Calculated properties

boron dopant occupying void site 1, next to 2 Pt, in the amorphous Pt₀.₅₀Si₀.₅₀ layer of a contact to silicon (sample 3) by PET-MAD (a learned potential, unrelaxed) -> E_seg relative to the bulk 1.90 eV
Mo Σ3(111) with substitutional S at the compressed GB site by PET-MAD (a learned potential) -> E_seg per defect -2.35 eV, grain-boundary energy γGB -0.385 J/m^2, grain boundary expansion 0.886 angstrom
Σ3(111) grain boundary in Mo with C in hole 1 and C in hole 3 and S for its tight atom by PET-MAD (a learned potential) -> E_seg per defect -0.749 eV, grain boundary expansion 1.64 angstrom
Σ11(113) rhodium grain boundary with hydrogen segregated to interstices 1 and 2 by LDA (SIESTA, on a learned potential's structure, single-ζ) -> specific resistance 0.3259 fΩ m²